Computed values

Q: What does PBEsol at r2SCAN's lattice give for the N–As complex (N_C–As_C) in diamond (carbon) (charge 0, Cs symmetry) (remark: further local modes may be missing)?
A: The ⟨d(N–C)⟩ over 2 C neighbors of the defect N is 1.375 Å.